Simulation summary

Calculations on Cl_W at the (211) twin boundary in C11b WSi₂ (W-site substitution, d = 1.5 Å from the GB plane, GB area per solute 0.85 nm²) with r²SCAN (remark: not checked against measurements; the solute relaxes over 1 Å off that site) yield an energy change on moving the solute from a substitutional site in bulk WSi₂ to the segregation site of -2.35 eV.